DFT results

Cu₈Si (Fm-3m, no. 225), compare: mixture / PBEsol against the same mixture relaxed again / PBEsol decomposition energy ΔE_decomp (compound minus competing-phase mixture): 25 meV atom⁻¹
Heusler SnZrNi₂, compare: mixture / PBEsol against the same mixture relaxed again / PBEsol decomposition energy ΔE_decomp (compound minus competing-phase mixture): 46 meV atom⁻¹
Th2TeS (P63/mmc), compare: mixture / PBEsol against the same mixture relaxed again / PBEsol decomposition energy ΔE_decomp (compound minus competing-phase mixture): 42 meV atom⁻¹
ordered BaTe₀.₂S₀.₈ (R-3m, no. 166), compare: mixture / PBEsol against the same mixture relaxed again / PBEsol decomposition energy ΔE_decomp (compound minus competing-phase mixture): 17 meV atom⁻¹
B₅C₂N₅ (P3m1, no. 156), compare: mixture / PBEsol against the same mixture relaxed again / PBEsol decomposition energy ΔE_decomp (compound minus competing-phase mixture): 49 meV atom⁻¹
YNbCo (P4/nmm), compare: mixture / PBEsol against the same mixture relaxed again / PBEsol decomposition energy ΔE_decomp (compound minus competing-phase mixture): 6 meV atom⁻¹
BaK₂Te₂ (P-3m1, no. 164), compare: mixture / PBEsol against the same mixture / PBEsol decomposition energy ΔE_decomp (compound minus competing-phase mixture): 47 meV atom⁻¹
Co₄LaB (P6/mmm, no. 191), compare: mixture / PBEsol against the same mixture / PBEsol decomposition energy ΔE_decomp (compound minus competing-phase mixture): 7 meV atom⁻¹
RuCaBa₂Sb₃ (P1, no. 1), compare: mixture / PBEsol against the same mixture relaxed again / PBEsol decomposition energy ΔE_decomp (compound minus competing-phase mixture): 72 meV atom⁻¹
CaC₂ (calcium acetylide) (I4/mmm, no. 139), compare: mixture / PBEsol against the same mixture relaxed again / PBEsol decomposition energy ΔE_decomp (compound minus competing-phase mixture): 205 meV atom⁻¹
In₃Ir₁₂HfB₂ (P-4m2, no. 115), compare: mixture / PBEsol against the same mixture relaxed again / PBEsol decomposition energy ΔE_decomp (compound minus competing-phase mixture): 24 meV atom⁻¹
Ta2VC2 (R-3m), compare: mixture / PBEsol against the same mixture / PBEsol decomposition energy ΔE_decomp (compound minus competing-phase mixture): 68 meV atom⁻¹
InPt₄Y (F-43m, no. 216), compare: mixture / PBEsol against the same mixture relaxed again / PBEsol decomposition energy ΔE_decomp (compound minus competing-phase mixture): 19 meV atom⁻¹
AlIr₅Sc₂B₂ (P4/mbm, no. 127), compare: mixture / PBEsol against the same mixture relaxed again / PBEsol decomposition energy ΔE_decomp (compound minus competing-phase mixture): -83 meV atom⁻¹
CrBeO₃ (Pmn2₁, no. 31), compare: mixture / PBEsol against the same mixture relaxed again / PBEsol decomposition energy ΔE_decomp (compound minus competing-phase mixture): 31 meV atom⁻¹